Be<sub>2</sub>Cd<sub>2</sub>SeTe<sub>3</sub> (Amm2, No. 38)
functional: DFT (r2SCAN)
atomic volume: 27.0 Å³/atom

Au<sub>4</sub>CsP<sub>2</sub>Rb (I-4m2, No. 119)
functional: DFT (r2SCAN)
B<sub>0</sub>: 34 GPa

As<sub>2</sub>Be<sub>2</sub>Mg (P-3m1, No. 164)
functional: hybrid DFT (HSE06)
calculated smallest direct gap: 3.161 eV

Ag<sub>2</sub>Na<sub>2</sub>S<sub>4</sub>Ti (C222, No. 21)
functional: hybrid DFT (HSE06)
formation energy per atom: -0.97 eV atom⁻¹

AsBi<sub>2</sub>PRb<sub>4</sub>Sr<sub>4</sub> (I4mm, No. 107)
functional: DFT (r2SCAN)
formation energy per atom: -0.89 eV atom⁻¹

NaLi3Se2 (P-4m2)
functional: DFT-PBEsol
ε(0): 8.7

zinc telluride (F-43m, No. 216), -0.8% uniaxial strain along [111]
functional: DFT-PBEsol
remark: doubtful
mean electronic dielectric constant ε<sub>∞</sub>: 9.099
orientationally averaged refractive index in the long-wavelength limit: 3.016
expt.: unstrained ZnTe (cubic, point group -43m, F-43m): refractive index = 3.06 (single crystal, at 589 nm); unstrained ZnTe (sphalerite, F-43m): electronic permittivity = 7.28

HgTe (F-43m), +1% uniaxial strain along [111]
functional: DFT (r2SCAN)
strain-induced change in total energy: 0.537 meV/atom
applied uniaxial stress (σ > 0 for tension): 0.508 GPa

Fe<sub>2</sub>OsP<sub>8</sub>Ru (C2/m, No. 12), +1% uniaxial strain along [001]
functional: DFT-PBEsol
remark: without LO-TO splitting
highest phonon wavenumber at q = 0 (without LO–TO splitting): 503 1/cm

AlBeSe<sub>4</sub>Tl (I-4, No. 82)
functional: DFT (r2SCAN)
calculated smallest direct gap: 1.172 eV

CdPbS<sub>2</sub>Sn<sub>4</sub>Te<sub>4</sub> (Cm, No. 8)
functional: DFT (r2SCAN)
harmonic average of the effective mass of holes over crystal directions: 0.434 m₀
Voigt–Reuss–Hill shear modulus: 11.71 GPa
isotropic Young's modulus in the Voigt–Reuss–Hill (VRH) scheme: 28.57 GPa
VRH Poisson's ratio: 0.220
longitudinal wave velocity of the polycrystalline aggregate: 2.327 km s⁻¹

AsRh<sub>2</sub>SiSr (I4mm, No. 107)
functional: HSE12s
N(E) within ~0.2 eV of E<sub>F</sub>: 0.332 states/eV per atom

TaNbPt2 (C2/m), +1.6% biaxial strain in the (001) plane
functional: DFT (LDA)
N(E) within ~0.2 eV of E<sub>F</sub>: 0.843 states/eV per atom

CuGaGe (F-43m, No. 216)
functional: PET-OMat-S (machine-learned potential)
formation energy per atom: 0.01 eV atom⁻¹

LiRhSSe (R3m, No. 160)
functional: DFT-PBEsol
remark: without LO-TO splitting
highest phonon wavenumber at q = 0 (without LO–TO splitting): 301 1/cm

scandium monotelluride (P6<sub>3</sub>/mmc, No. 194), at 4.5 GPa
functional: hybrid DFT (HSE06)
N(E) within ~0.2 eV of E<sub>F</sub>: 0.395 states/eV per atom